Simulation summary

Compound & Symmetry & System & Method & Remark & Result \\
\hline
α-PbO2 phase of TiO2 with 1 V substituting for Ti and 1 N for O per 8-formula-unit cell & - & lowest-energy config. found, stress σ = 0 & PBEsol & the same calculation in r2SCAN+rVV10 missed its lab check; these methods wrongly put other TiO2 phases below rutile; the α-PbO2-type cell's phonons weren't tested & energy relative to rutile -10.7 meV per formula unit \\
α-quartz SiO2 & P3221, No. 154 & point defect Mg_Si, charge -1, spin 1/2, about C1 symmetry, nucleus: Si with 4 O at 1.56 to 1.64 Å, 3.65 Å from the atom with the most spin & HSE06 & HSE06, which gave the structure, may spread the hole too far; the isotropic part lacks core polarization & ²⁹Si Fermi contact term 0.87 MHz; axial component b of the ²⁹Si hyperfine tensor (A∥ = a + 2b) -0.26 MHz \\